Computed values

compound  symmetry  system  functional  remark  result
ordered Sr5N2Se0.5S1.5  P1  -3% biaxial strain in the (010) plane, other dimensions held  HSE03  -  calculated lowest direct band-gap energy E_dir 1.634 eV; directional harmonic mean hole mass ⟨1/mh*⟩⁻¹ 1.890 m0; E(ε) − E(0) 19.07 meV per atom; avg. in-plane stress (+ = tension) -4.255 GPa
CB4Cl6O  R3m  at 4 GPa  MN12-SX  -  calculated bandgap 5.32 eV
VHg  Pm-3m  -  vdW-DF-cx  not the ground state; doubtful: it includes the strain energy of another functional's geometry  E_f 0.28 eV per atom
Ga4B3As7  R3  -  r²SCAN  -  density 5.373 g cm⁻³; mean nearest-neighbour distance 2.191 angstrom; lattice parameter a 9.885 angstrom; c 9.158 angstrom; ⟨d⟩ from the B site to its 4 NNs 2.136 angstrom